First-principles data

We ran SevenNet-l3i5 (machine-learned potential) on Mg8Cu2AlZn [P422] (+0.5% uniaxial strain along [001]) and found that its strain energy is 0.094 meV atom⁻¹ and its applied uniaxial stress (σ > 0 for tension) is 0.307 GPa. We ran r2SCAN+D3(BJ) on BSe [R-3m] (-0.8% biaxial strain in the (0001) plane) and found that its strain energy is 1.811 meV atom⁻¹ and its half-trace of the in-plane stress tensor (compression negative) is -2.336 GPa. When IrSnTe [P2_1/c] (-4.5% biaxial strain in the (001) plane, other dimensions held) is calculated with PET-OMat-S (machine-learned potential), the strain energy is 90.39 meV atom⁻¹ and the half-trace of the in-plane stress tensor (compression negative) is -15.35 GPa. We ran r2SCAN on Sr2CaSnTe2Se2 [P2/m] (+1.2% shear strain between [001] and [010]) and found that its strain energy is 0.375 meV atom⁻¹ and its shear component of the stress tensor is 0.310 GPa. When delafossite CuAlO2 [R-3m] (-1% uniaxial strain along [0001]) is calculated with AM05, the strain energy is 1.771 meV atom⁻¹ and the applied uniaxial stress (σ > 0 for tension) is -5.318 GPa. When Al3GaC2O2 [Fmm2] (+0.8% uniaxial strain along [010]) is calculated with r2SCAN, the strain energy is 0.524 meV atom⁻¹ and the applied uniaxial stress (σ > 0 for tension) is 1.831 GPa. When antifluorite K2Te (+3% uniaxial strain along [001]) is calculated with r2SCAN-L, the strain energy is 2.553 meV atom⁻¹ and the applied uniaxial stress (σ > 0 for tension) is 0.593 GPa. We ran HSE06 on Sn3Ge5 [Cm] (+2% biaxial strain in the (001) plane) and found that its strain energy is 7.700 meV atom⁻¹ and its half-trace of the in-plane stress tensor (compression negative) is 2.208 GPa.